| formula | theory | N-H distance (centre to ligand) [Å] | N-Cl distance (centre to ligand) [Å] | intrinsic atomic orbital charge on the central N [e] | Bader charge on the central N [e] |
|---|---|---|---|---|---|
| gaseous NH2Cl | PBE0-D3(BJ) | 1.015 | 1.734 | -0.68 | -0.77 |